Computed values

compound; symmetry; case; theory; remark; result
amorphous SiO2 surface with an OH density of 4.1 nm⁻²; -; "reaction C2H2N3* + H2 → triazole + H* at a full inhibitor layer of 1,2,4-triazole (bound by triazole + OH* → C2H2N3* + H2O; 3.4 per nm²), 1.45 nm² cell"; optB88-vdW//r²SCAN+rVV10; "r2SCAN+rVV10 missed its lab check on layers' densities and losses; one patch of a glass that a learned potential made; the slab has a lower form"; "activation energy Ea referenced to the adsorbed state 1.45 eV; transition-state energy relative to the separated reactants 1.30 eV; reaction energy to the adsorbed products, relative to the separated reactants -0.03 eV; ΔE_rxn (separated reactants → separated products) 0.79 eV; desorption energy E_des of the gas-phase product 0.83 eV"
wurtzite ZnO; P6_3mc; Na–vacancy complex (Na_Zn–V_Zn), in the lowest form on its migration path; HSE06 hybrid DFT; "the pair may not be bound; a rival form or path lies close; not checked against measurements"; "lowest eigenvalue of the elastic dipole tensor in charge state -3, with the Fermi level at the VBM (positive for lattice expansion) 8.0 eV; intermediate principal value of the elastic dipole tensor (positive = expansive) for charge state -3, Fermi level at the VBM 8.1 eV; highest principal component of the elastic dipole tensor, P_max (charge state -3, Fermi level at the valence band maximum, positive for expansion of the host) 8.5 eV"
aminated monoclinic HfO2(001), with 3.8 bridging NH2 and 3.8 bridging OH per nm²; -; etch step HF(g) → F (on 1 Hf) + H (on 1 O) (HF splitting its H-F bond, starting over Hf and O), 1.06 nm² cell; RPBE//r²SCAN+rVV10; "not checked against measurements; the surface is metastable, as it has a lower form"; "E(product) − E(separated reactants) -0.64 eV; ΔE of the same dissociation (separated reactants → most stable product found, not necessarily bonded as written) -0.75 eV"
MoSi2; I4/mmm; freestanding 0.68 nm thick membrane with (110) surface orientation, made, 3 atomic layers, with 5.6 Cl atoms/nm² adsorbed in an ordered layer on the top face, 300 K, current along [1-10]; RPBE on rescaled r²SCAN geometries; not checked against measurements; "conductance per unit width in the ballistic limit (Fermi energy shifted by -0.2 eV) 2.77 G₀/nm; conductance per unit width in the ballistic limit (Fermi energy shifted by -0.1 eV) 4.06 G₀/nm; conductance per unit width in the ballistic limit (Fermi energy shifted by +0.1 eV) 4.63 G₀/nm; conductance per unit width in the ballistic limit (Fermi energy shifted by +0.2 eV) 4.29 G₀/nm"
NH2/NH-terminated amorphous Si3N4 (4.3 NH2/nm², 4.3 NH/nm²); -; "reaction N-H* + HfCl4 → N-HfCl3* + HCl at a full inhibitor layer of butylamine (bound by BuNH2 → C4H11N*; 1.7 per nm²), 1.16 nm² cell, gas at 10 Pa"; transition-state theory on rev-vdW-DF2//r²SCAN+rVV10; "not checked against measurements; its edge-sharing tetrahedra may be unusually reactive; no saddle was found; one patch of a glass that a learned potential made; the products lie above the transition state; the slab has a lower form; with estimated vibrations"; log10 of the reaction probability per surface collision at 250 °C 0.0
InAl7N8; Cm; As on Al's site, an ordered alloy, on the 2a site with 4 N neighbours at a mean 1.91 Å, with the pure elements as reservoirs; HSE06 hybrid DFT; not checked against measurements; "defect formation energy E^f for a mid-gap Fermi level 4.95 eV; stable charge state q at midgap EF 2 e; E_form at the VBM (q = +2) 0.40 eV; E_form at the VBM (q = 0) 6.05 eV; E_form at the VBM (q = -1) 10.24 eV; E_form at the VBM (q = -2) 14.46 eV"
the reaction Ta(C2H4)Br4* → TaBr4* + C2H4* on Al-terminated Al3Ta(110); -; -; rev-vdW-DF2; this method puts whole depositions too far uphill; reaction energy E_rxn, non-interacting separate adsorbates -0.57 eV
an isolated pair of neutral Ru and W atoms; -; lowest electronic state found, relative to the separate atoms; scalar-relativistic r²SCAN; not checked against measurements; "interatomic potential energy U(r) at r = 0.8 Å 636.4 eV; interatomic potential energy U(r) at r = 0.9 Å 371.9 eV; interatomic potential energy U(r) at r = 1 Å 219.5 eV"
gaseous trimethoxy(phenyl)silane (SiPh(OMe)3); -; "C atom (bonded to H and 2 C; C-C 1.39 Å; the lower in binding energy of 2 such; one of 2 alike), isolated molecule"; PBEsol ΔSCF on r²SCAN+rVV10 geometries; -; "C 1s binding energy (referenced to the vacuum level, calibrated to one measured line) 290.22 eV; XPS chemical shift of C 1s vs. C bonded to 4 H in CH4(g) -0.62 eV"
one N atom replacing one O atom in amorphous In-Ga-Zn oxide (In:Ga:Zn atomic ratio 2:1:1); -; at an O site originally bonded to Zn at 1.91 Å, Zn at 1.95 Å, In at 2.18 Å, In at 2.28 Å; HISS; "a learned potential made the glass; not checked against measurements, and a related check on crystals missed; a single hole may be bound too weakly; one site in one model"; U_eff 0.49 eV
reaction Ni(dmap)2* + H* → Ni(dmap)* + Hdmap* on Ni/Si-terminated NiSi(111); -; Hdmap: 1-dimethylamino-2-propanol, dmap: 1-dimethylamino-2-propoxide; RPBE//rev-vdW-DF2; this method puts whole depositions too far uphill; reaction energy E_rxn, non-interacting separate adsorbates -2.15 eV
H3PO4 attack on a Zr(OH)3-OZr(OH)3 cluster representing ZrO2 with Zr–O bond rupture in aqueous medium; -; 3 further explicit waters, etchant at 1 mol/L, an alternative to the lowest path found, a path on which the metal first binds the new group; ωB97M-V/SMD//B3LYP-D4; "this method missed its lab check; rough, as a constrained structure stands in for a saddle; the metal has fewer neighbors than in many solids, so may react far more easily than its film; the metal may hold too few waters; ωB97M-V's barriers on metals are below measured ones; forms with a further bridge, which can be much lower, were left out"; largest free energy barrier at 25 °C measured from the reactants or any preceding minimum 75.4 kJ/mol
the reaction cyclo[C(CH)CHCHCHCH]* → cyclo[C(C)CHCHCHCH]* + H* on Ir(111); -; -; r²SCAN+rVV10//rev-vdW-DF2; not checked against measurements; reaction energy E_rxn, non-interacting separate adsorbates -0.04 eV
H segregated at the Σ7 (321)[-111] symmetric tilt grain boundary in fcc Rh; -; one solute atom per 0.81 nm²; r2SCAN meta-GGA; this method missed its lab check; solute binding energy at the most stable site relative to an interstitial site in bulk Rh, negative if bound -0.27 eV
ZnInGaO4; R3m; vanadium-for-Ga substitution; HSE06 hybrid DFT; -; "shortest V–O bond length, q = +2 1.75 Å; vanadium displacement from the lattice site in the +2 charge state 0.03 Å; shortest V–O bond length, q = +1 1.76 Å; vanadium displacement from the lattice site in the +1 charge state 0.06 Å; shortest V–O bond length, q = 0 1.92 Å; vanadium displacement from the lattice site in the 0 charge state 0.05 Å"
amorphous TiO2 surface with an OH density of 4.1 nm⁻²; -; "HfCl4 adsorbed on a full inhibitor layer of acetylacetone (enol) (bound by Hacac + OH* → C5H7O2* + H2O; 2.0 per nm²), 1.46 nm² cell, gas at 10 Pa"; transition-state theory on ωB97M-V//r²SCAN+rVV10; "not checked against measurements; one patch of a glass that a learned potential made; with estimated vibrations"; log10(equilibrium coverage) of the molecularly adsorbed species at 250 °C, as a fraction of sites and with reactions neglected 0.0
Heusler LiPd2Ge; -; r2SCAN structure; LAK + Boltzmann transport with a constant mean free path; "the same calculation in r2SCAN missed its lab check; the lattice has imaginary phonons at 295 K in one or more functionals"; ordinary Hall coefficient R0 in the weak-field limit at 295 K (negative for electron-like carriers) 0.035 ×10⁻¹⁰ m³/C
gas-phase ion-pair formation e⁻ + SiMe2(CF3) → SiMe2⁺ + CF3⁻ + e⁻; -; -; PBE0-D3(BJ)//ωB97X-D3(BJ); not checked against measurements; minimum energy thermochemically required for the reaction at 0 K 8.81 eV
WO2I2 adsorbate on the silicon-terminated (112) face of tetragonal-phase WSi2; -; -; detailed balance with unit sticking on rev-vdW-DF2; "this method missed its lab check on binding energies; the surface itself rearranges; some starts fell apart, so it may be short-lived"; "lg(k_des/s⁻¹) at T = 200 °C -14.2; lg(k_des/s⁻¹) at T = 300 °C -8.6; lg(k_des/s⁻¹) at T = 400 °C -4.6"
tetragonal BaTiO3; P4mm; interstitial Al; DD-RSH-CAM; "the perfect host is probably unstable at 0 K; this charge state isn't settled"; "shortest Al–O bond length, q = +3 1.77 Å; shortest Al–O bond length, q = +2 1.77 Å"
dissociation of adsorbed BHF into adsorbed BF and H on Mo(110); -; -; rev-vdW-DF2; this method missed its lab check; transition-state energy relative to the adsorbed reactant 0.06 eV
molecular O2 at an interstitial site in a-In-Zn-O (In:Zn atomic ratio 2:1); -; at a site beside a void where it rests at charge 0 as a triplet O2 molecule, with O bonded to Zn at 2.18 Å, In at 2.62 Å, and O bonded to In at 2.59 Å, Fermi level at the conduction band minimum, against O2 gas; HISS; "a learned potential made the glass; not checked against measurements, and a related check on crystals missed; without dispersion; one site in one model; includes a lasting rearrangement of the glass"; energy required to form the defect in charge state -1 0.47 eV
atomic O adsorbed on Al-terminated θ-CuAl2(001) precovered with 13.7 O per nm²; -; 1.46 nm² cell; r²SCAN+rVV10//rev-vdW-DF2; "the same calculation in rev-vdW-DF2 missed its lab check on clean surfaces; the surface itself rearranges; the layer rearranges into a higher form than its reference, and a lower one may exist; the layer has a lower arrangement that the search missed; may include a further rebuilding of the surface"; "E_f (vs. H2O(g), H2(g)) -2.03 eV; coverage-induced change in adsorption energy from the clean surface (positive if weaker) 0.18 eV"
rutile TiO2 supercell (8 formula units) containing 1 oxygen vacancy and 2 La substituting for Ti; -; lowest arrangement found, (101) film clamped to the lattice of MoO2, space group P1, the ideal rutile cell's axes; DFT-LDA; "the same calculation in r2SCAN+rVV10 missed its lab check; the rutile cell is probably only metastable; the rutile cell is partly reconstructed; for one orientation of the dopants; r2SCAN+rVV10 missed a lab check of how strain shifts anatase's soft mode; undoped rutile TiO2 comes out much too soft"; "soft-mode wavenumber along a 162 cm^-1; frequency of the b-polarised soft phonon 105 cm^-1; soft-mode frequency (E ∥ c) 153 cm^-1; soft-mode fraction of the ionic dielectric tensor component ε_ion,aa 0.15; relative weight of the soft mode in the phonon part of the permittivity (E ∥ b) 0.11; soft-mode fraction of the ionic dielectric tensor component ε_ion,cc 0.07"